First-principles data

LaUS3 (Pnma) / r2SCAN / distance between the nearest uranium and sulfur atoms: 2.82 Å / distance between the nearest lanthanum and sulfur atoms: 2.88 Å
alpha-Sr2Cu(BO3)2 / HSE06 / size of the largest magnetic moment inside any copper atomic sphere: 0.73 μ_B
Ba2PbIrO6 (C2/m) / r2SCAN / E_f: -1.87 eV/atom
Sc6NiGa5 (Cmmm) / r2SCAN / volume magnetization μ0M: 0.062 T / spin polarization of the density of states at the Fermi level: 8 %
Ag2In2TeSe3 (C2) / r2SCAN+rVV10 / principal EFG component Vzz at the Te site: -26.4 ×10²¹ V/m² / ηQ(Te): 0.67
Y6Ru5Ag (Immm) / r2SCAN / wavelength of the dip in reflectivity: 410 nm / R at the reflectance dip: 38 %
Sc3Ir2Ga3 (P-62m) / r2SCAN / volume-specific absorption cross-section σ_abs/V of a small sphere in H₂O (400–700 nm): 18 μm²/μm³ / volume-specific absorption cross-section σ_abs/V of a small sphere in H₂O (700–1350 nm): 3.6 μm²/μm³
Cs4Sb2O5 (Cm) / r2SCAN+rVV10 / O 2p electron count per atom (filled states): 5.1 / centroid of the occupied O 2p PDOS (E_VBM = 0): -1.84 eV